Simulation summary

We ran PBEsol on tetragonal PtS(101) (15.3-Å-thick slab) and found that its calculated band gap is 0.25 eV. When bulk PtS (P42/mmc) is measured, the band gap is 0.64 eV (thermal gap).
When Si4SnGe3 [Fmm2] is calculated with PET-OMat-S (machine-learned potential), the bulk modulus is 67 GPa.
We ran PET-OMat-S (machine-learned potential) on V_Al⁰ (site 1 of 2) in trigonal Ga2AlP3 [P3m1, trigonal] (36 atoms per supercell, pure elements as reference) and found that its ΔEf is 4.78 eV.
We ran PBE+D3 on orthorhombic In2Al3P5 [Imm2, orthorhombic] (remark: doubtful: it includes the strain energy of another functional's geometry) and found that its ΔEf is -0.47 eV atom⁻¹.
When 3C-SiC(110) [F-43m, cubic] (H-capped slab of thickness 10.8 Å) is calculated with PBE, the VBM depth below vacuum is 5.08 eV.
We ran MACE-MPA-0 (machine-learned potential) on rhombohedral CdZn4S4Te(010) [R3m, rhombohedral] (4.0-Å-thick slab) and found that its γ_surf is 0.20 J m⁻².
We ran PBEsol on C substituting for N (site 5 of 8) in GeSi5N8 [Pm] (6.25% C) and found that its total magnetization of the cell is 0.999 μ_B and its maximum atom-resolved spin moment is 0.341 μ_B.
When hexagonal Ca2Cl3Br [P-6m2, hexagonal] is calculated with PET-OMAD-S (machine-learned potential), the V/N is 34.2 Å³/atom.
We ran PBE on the (100) surface of SnSiO4 [Pmn21] (7.5 Å film) and found that its electron affinity (EA) is 6.00 eV.
We ran PBE+D3(BJ) on a sheet of H3OF [Pnma] (2 layers) and found that its cleavage energy is 0.16 J m⁻².
When L10 CoPt(110) (9.5-Å-thick slab) is calculated with r2SCAN (remark: doubtful: it includes the strain energy of another functional's geometry), the γ_surf is 2.12 J m⁻².
When monoclinic W3Mo2(110) [C2/m, monoclinic] (12.6-Å-thick slab) is calculated with PBE, the DOS within ~0.2 eV of EF is 0.732 states/eV per atom.
When trigonal ScInAlN3 [P3m1, trigonal] is calculated with PET-OMAD-S (machine-learned potential), the elastic constant C44 is 103.7 GPa, the Poisson's ratio (Hill) is 0.260, the polycrystalline longitudinal sound velocity is 7.899 km s⁻¹, the vt (polycrystal) is 4.502 km s⁻¹ and the θD^el is 676.9 K.
When trigonal Zn2SeTe(11-20) [P3m1, trigonal] (8.4-Å-thick slab) is calculated with r2SCAN+D3(BJ), the electron affinity (EA) is 3.37 eV.
We ran PBEsol on baddeleyite TiO2 and found that its ΔEf is -3.14 eV atom⁻¹. Experimentally, TiO2 (phase not stated) has a formation enthalpy of -912 kJ/mol (298 K).
When monoclinic Al4GeO8 [C2/m, monoclinic] is calculated with HSE06@PBE, the calculated direct band gap is 5.966 eV.